Q: What does PBEsol+DMFT give for Sc2Co2GeSi (P4mm)?
A: The largest lasting moment of a d shell in the paramagnet is 0.149 μB, the largest instantaneous moment of a d shell is 1.398 μB and the mass enhancement of the quasiparticles is 1.157.

Q: What does mBEEF give for a MgPtPd$_{4}$(100) slab (No. 65) (5.9 Å thick)?
A: The density of states within about 0.2 eV of the Fermi level is 1.077 states/eV per atom.

Q: What does HSE06+D3 give for a sheet of LiAlP2S6 (C2/c) (2 layers)?
A: The electron affinity is 3.24 eV.

Q: What does r²SCAN+rVV10 give for a MgSc$_{5}$N$_{6}$(010) slab (No. 12) (14.2 Å thick)?
A: The density of states within about 0.2 eV of the Fermi level is 0.327 states/eV per atom.